Computed values

1. Pb4SSe2Te (space group R3m): r2SCAN volume 30 Å³/atom